| Formula | Symmetry | Case | Theory | Atomic volume [Å3/atom] |
|---|---|---|---|---|
| orthorhombic Ru5Mo | Cmmm | P = 3 GPa | vdW-DF-cx | 13.7 |